When the iron 2p core state in tetragonal Fe2B (reference: LaFePO, in space group 129) is calculated with r²SCAN, the BE relative to EF is 707.47 eV, the ΔBE is 0.67 eV, the initial-state BE shift is 0.57 eV and the screening contribution to ΔEB is 0.10 eV.